H-covered Si(110), reaction SiH3(g) + H* → SiH4(g) (abstraction by a radical) at a surface Si atom, 1.25 nm² cell | HSE06-D3(BJ)//r2SCAN+rVV10 with a CCSD(T) cluster correction (remark: not checked against measurements) | E(separated products) − E(separated reactants) -0.55 eV | product-complex energy relative to the separated reactants (products adsorbed, not yet desorbed) -0.74 eV | energy required to desorb the gaseous product 0.19 eV
otherwise H-covered 4H-SiC(0001) with bilayer steps, reaction SiH2Cl* + H* → SiH2* + HCl(g) (elimination from an adsorbed fragment; the group's Cl leaves with the other site's H) at an atom of a step's edge and the lower terrace's nearest (C-SiH2Cl and Si-H), 2.62 nm² cell | ωB97M-V//r2SCAN+rVV10 with a CCSD(T) cluster correction (remark: not checked against measurements; the reference surface relaxed to a lower form) | overall reaction energy, products separated 1.61 eV | reaction energy, final state = products on the surface before desorption 1.46 eV | energy required to desorb the gaseous product 0.16 eV
amorphous sp²-bonded BN, reaction B-N + H2 → B-H + H-N of one molecule with one B-N bond, at one 1.44 Å bond picked as typical, with the attacked B bonded to 3 N, and the leaving N to 3 B at angles of 110° and 119° to the bond | PBE0-D3(BJ) on r2SCAN+rVV10 geometries (remark: the same calculation in r2SCAN+rVV10 missed its lab check on reaction energies; the glass is a bond-switching model) | energy of reaction from the separated gas molecule and glass, negative when energetically favored 0.31 eV
conversion of adsorbed CH₂C(O)CHC(O)CHO and adsorbed oxygen into adsorbed CH₂C(O)CHC(O)CO and adsorbed OH on Cu(111) | rev-vdW-DF2 (remark: not checked against measurements) | surface reaction energy ΔE, each adsorbate in its own cell -0.05 eV
the reaction Ti(cyclo[CCHCHCHCH])(N(CH3)2)3* → Ti(N(CH3)2)3* + cyclo[CCHCHCHCH]* on Si-terminated C49-TiSi2(021) (axes a < c < b) | RPBE//rev-vdW-DF2 (remark: this method puts whole depositions too far uphill) | surface reaction energy ΔE, each adsorbate in its own cell -0.02 eV
the reaction Al(CH3CH(CH2)CH3)F2* → Al(CH3CH(CH2)CH3)F* + F* on Al/Co-terminated CoAl(110) | optB88-vdW//rev-vdW-DF2 (remark: this method puts whole depositions too far uphill) | surface reaction energy ΔE, each adsorbate in its own cell 0.68 eV
surface dissociation step CH₃CCC(CH₃)O* + * → CH₃CCCCH₃* + O* on Al/Rh-terminated RhAl(110) | RPBE//rev-vdW-DF2 (remark: not checked against measurements) | surface reaction energy ΔE, each adsorbate in its own cell 0.40 eV
the reaction cymene* + O* → cyclo[C(C(CH3)2)CHCHC(CH3)CHCH]* + OH* on Ru(10-11), cymene: p-cymene | rev-vdW-DF2 (remark: not checked against measurements) | surface reaction energy ΔE, each adsorbate in its own cell 0.03 eV